Calculated properties

crystal & space group & case & method & remark & result \\
\hline
a-InGaZnO (In:Ga:Zn = 5:1:3) with one O atom replaced by N & - & - & r2SCAN & a learned potential made the glass; not checked against measurements, and a related check on crystals missed; a single hole may be bound too weakly & standard deviation over sites of the effective correlation energy U 0.50 eV \\
gas-phase dissociative electron attachment e⁻ + SiF3(NEt2) → SiF3 + NEt2⁻ & - & - & ωB97M-V//ωB97X-D3(BJ) & not checked against measurements & 0 K thermochemical limit for the reaction 3.90 eV \\
+2 charged peroxide defect (self-trapped holes) in melt-quenched amorphous InGaZnO$_{4}$ (3 K/ps) & - & on atoms within a few Å of an O site at the top of the valence band, originally bonded to Zn at 1.89 Å, Zn at 1.94 Å, Zn at 1.99 Å, Zn at 2.10 Å, Fermi level at the conduction band minimum, against the perfect film & HSE06 (relaxed in HSE06) & a learned potential made the glass; not checked against measurements, and a related check on crystals missed; one site in one model & defect formation energy E^f[X^q] for q = +2 2.96 eV \\
SrNbO$_{3}$/t-PbZr$_{0.5}$Ti$_{0.5}$O$_{3}$ (P4mm)/SrNbO$_{3}$ (001) junction with NbO$_{2}$-terminated electrodes at zero bias (short circuit) & - & 17 cation planes thick, ending in PbO, ordered alloy, cubic perovskite SrNbO3 strained to fit the film, abrupt single-domain model & r²SCAN+rVV10 & not checked against measurements; sensitive to spin; carriers spilled into the film in r2SCAN+rVV10, so barriers and fields reflect a pinned band edge, not the interface & electric displacement field (D) at the film midplane 79.8 μC/cm² \\
O vacancy near the interface of SiO$_{2}$ on both polar faces of 4H-SiC & - & 3.5 Å into the amorphous SiO2 from interface 1, the Si face, (0001), of 4H-SiC against SiO2, total charge 0, reaction: Si-Si + H2 → Si-H + H-Si & RPBE + transition-state theory with a kT/h prefactor & one path at one site in one model; not checked against measurements & log10 of the forward rate constant (s⁻¹) from the ZPE-corrected barrier at 125 °C -10.1; log10 of the forward rate constant (s⁻¹) from the ZPE-corrected barrier at 400 °C -0.4; log10 k$_{r}$ (s⁻¹, ZPE-corrected, T = 125 °C) -19.5; log10 k$_{r}$ (s⁻¹, ZPE-corrected, T = 400 °C) -6.0 \\
OH-terminated amorphous Al$_{2}$O$_{3}$ (restructured, HCl uptake of 0.9 molecules nm⁻²) & - & in-plane supercell area: 1.11 nm2 & r²SCAN+rVV10 & a rebuilt layer, which a real surface needn't reach; one patch of a glass that a learned potential made & mean atoms-in-molecules (AIM) charge by Bader partitioning for added Cl with Al coordination number 1 -0.85 e; mean bonded Cl-Al interatomic distance, added Cl attached to 1 Al 2.177 Å \\
a-InZnO (In:Zn = 1:3) & - & O atom (neighbours Zn at 1.98 Å (which has 4 O), In at 2.12 Å (5 O), In at 2.13 Å (5 O), In at 2.31 Å (6 O)), pristine, quenched model 2 & r²SCAN ΔSCF & not checked against measurements; a learned potential made the glass & O 1s core-level shift (CLS) from the mean O binding energy in the pristine film -0.32 eV \\
V_O in a-In-Ga-Zn-O (In:Ga:Zn = 1:2:1) & - & 171-atom supercell, sample 6 & HISS + transition-state theory with r²SCAN prefactors & a learned potential made the glass; not checked against measurements & Arrhenius E$_{a}$ of defect diffusivity D, charge +2, 100–400 °C 1.57 eV; base-10 logarithm of the diffusivity prefactor D$_{0}$ in cm²/s in the +2 charge state, 100–400 °C -0.8 \\
wurtzite AlN co-doped with Li (12.5% of cation sites) and P (12.5% of cation sites) & - & fully relaxed, single Al$_{36}$Li$_{6}$P$_{6}$N$_{48}$ SQS, single domain & LDA & not checked against measurements & elastic stiffness C$_{11}$ 317 GPa; elastic stiffness C$_{12}$ 116 GPa; elastic stiffness C$_{13}$ 107 GPa; elastic stiffness C$_{33}$ 248 GPa; elastic stiffness C$_{44}$ 95 GPa \\
ZrN & Fm-3m & Pt on Zr's site & optB86b-vdW on r²SCAN geometries & not checked against measurements & heat of solution of platinum (references: bulk Pt and bulk Zr) 5.55 eV \\
the reaction TaCp(CO)* → Ta(Cp)* + CO* on Si-terminated TaSi2(10-12) & - & - & harmonic transition-state theory on optB88-vdW//rev-vdW-DF2 & the same calculation in rev-vdW-DF2 missed its lab check on barriers; the surface itself rearranges & log10(k$_{f}$/s⁻¹) at 200 °C 7.2; log10(k$_{f}$/s⁻¹) at 300 °C 8.4; log10(k$_{f}$/s⁻¹) at 400 °C 9.2 \\
TiN & Fm$\bar{3}$m & I bound to the N vacancy, I adjacent to 6 Ti and 12 N & r2SCAN & not checked against measurements; the small cell strains the interstitial, raising its energy; the small cell strains the trapped impurity, raising its energy & interstitial I–vacancy binding energy without zero-point correction (positive = attractive) 6.52 eV; E$_{b}$ of interstitial I to the vacancy (with ZPE, E$_{b}$ > 0 for attraction) 6.52 eV \\
gas-phase dissociative ionization e⁻ + AlCl2(Me-amd) → AlCl2 + Me-amd⁺ (rearranged) + 2 e⁻ & - & Me-amd: N,N'-dimethylacetamidinato & ωB97M-V//ωB97X-D3(BJ) & not checked against measurements & 0 K thermochemical limit for the reaction 13.56 eV \\
CaZn$_{5}$ & P6/mmm & - & r2SCAN & not checked against measurements & total Fermi surface area, summed over both spins 25.5 Å⁻²; Fermi velocity averaged over the Fermi surface 9.72 ×10⁵ m/s; DOS at E$_{F}$ 0.307 states/(eV atom) \\
the gas-phase reaction Hf(NEtMe)4 + NH3 → Hf(NH2)(NEtMe)3 + HNEtMe & - & - & ωB97M-V//PBE0-D3(BJ) & not checked against measurements; the barrier from the reactants' complex may be much higher & one-step barrier height in enthalpy at 298 K with respect to the free reactants 8.2 kJ/mol; one-step Gibbs free energy barrier at 298 K and 1 bar relative to the separated reactants 58 kJ/mol; one-step Gibbs free energy barrier at 500 K and 1 bar relative to the separated reactants 91 kJ/mol; one-step Gibbs free energy barrier at 700 K and 1 bar relative to the separated reactants 122 kJ/mol \\
surface reaction cyclo[C(CHCH$_{3}$)CCHCHCH]* → cyclo[C(CCH$_{3}$)CCHCHCH]* + H* over the Si-terminated (111) plane of NiSi$_{2}$ & - & - & rev-vdW-DF2 & not checked against measurements & ΔE$_{r}$ (each adsorbed species calculated separately) 0.48 eV \\